Simulation summary

## Ag2HgSnSe3Te in Cm
r²SCAN results
B0: 45 GPa

## InO (indium(II) oxide) in P41212
r²SCAN results
B0: 63 GPa

## CdMnSi in P4/nmm, using the MgMnSi cell parameters
r²SCAN results
B0: 63 GPa

## BaPb2Te2Se in Immm, using the SrPb2Te2Se cell parameters
PBEsol results
B0: 52 GPa